Computed values

Within DFT-r2SCAN, HfZr2GeO8 in I4/mmm is found to have an onset of strong absorption (10 per μm) of 4.731 eV, a reflectance at 589 nm of 17.87 %, a refractive index at 589 nm of 2.439, an extinction coefficient at 589 nm of 0.228, a refractive index at 193 nm of 2.736 and an extinction coefficient at 193 nm of 0.726.